First-principles data

triclinic C$_{26}$H$_{10}$N$_4$Se$_4$ [#2] was studied in HSE06+D3(BJ), where its calculated band gap equals 0.8 eV.